Calculated properties

Task: estimate the r2SCAN meta-GGA result for a neutral oxygen vacancy in Zn7Sb2O12 in C2/c, no. 15.
Answer: total magnetic moment change ΔM upon vacancy formation 0.00 Bohr magnetons